Computed values

formula & symmetry & functional & remark & net magnetic moment [μB per atom] & experiment \\
\hline
YWO$_3$N & Cc & r2SCAN+rVV10 & - & 0.00 & - \\
Ni$_6$Ge$_2$As & P$\bar{6}$2m & r²SCAN & - & 0.00 & - \\
LaHSe & Pnma & PBE & - & 0.00 & - \\
intermetallic Rh$_4$Pt$_2$Al$_7$ & P$\bar{1}$ & r²SCAN & - & 0.00 & - \\
rubidium chromium iodide RbCrI$_3$ & C2/c & r2SCAN+rVV10 & - & 0.00 & - \\
IrTeI & P6$_3$mc & r2SCAN+rVV10 & - & 0.00 & - \\
FeSi & P6/mmm & r²SCAN & - & 0.00 & FeSi (phase not stated): saturation moment per atom 0.1 μB (5 K, disordered alloy, per Fe atom, magnetisation measurements) \\
YScSnI2 & P2/m & r²SCAN & - & 0.00 & - \\
titanium manganese cobalt germanide TiMnCoGe & P4$_2$/mmc & r²SCAN & - & 0.79 & - \\
NaPr2RuO6 & P21/c & r²SCAN & 4f moments left out & 0.00 & - \\
intermetallic Co$_3$Cu & P6$_3$/mmc & r²SCAN & - & 1.41 & - \\
potassium nickel cobalt selenide KNiCoSe$_3$ & C222$_1$ & r²SCAN & - & 0.00 & - \\